DFT results

Compound & Symmetry & Functional & Remark & Mean clamped-ion dielectric constant & Directionally averaged long-wavelength refractive index \\
\hline
YTlSe3 & R3m & HLE16 & doubtful & 10.55 & 3.247 \\